Calculations on a Ga atom (bonded to 4 O; 3.81 Å from the defect) at an O vacancy (charge 0; the missing O was bonded to 1 In and 2 Ga; nearest metals Ga at 1.5 Å, Ga at 1.7 Å, In at 2.4 Å, In at 3.2 Å and Ga at 3.6 Å) in InGaZnO4 quenched into the amorphous state at 3 K ps⁻¹ with r2SCAN meta-GGA (remark: not checked against measurements; a learned potential made the glass; with the core hole its sign may differ) yield an initial-state Ga 1s core-level shift (CLS) from the mean Ga binding energy in the defect-free film of 0.28 eV and a Ga 1s binding energy shift in the initial-state approximation, relative to the same atom without the defect of -0.01 eV.